Calculated properties

Task: estimate the DFT-r2SCAN result for the S–Sc complex (SN–ScAl) in wurtzite aluminum nitride (charge +1) (remark: such values missed their lab check).
Answer: N 1s binding-energy shift from the defect-free crystal in the initial-state approximation (average of 3 atoms 2.4 Å from the defect center) 0.09 eV, N 1s initial-state CLS (binding-energy scale, perfect-crystal reference) of one atom at a distance of 3.6 Å from the defect centre 1.21 eV and N 1s binding-energy shift from the defect-free crystal in the initial-state approximation (average of 3 atoms 4.2 Å from the defect center) 0.53 eV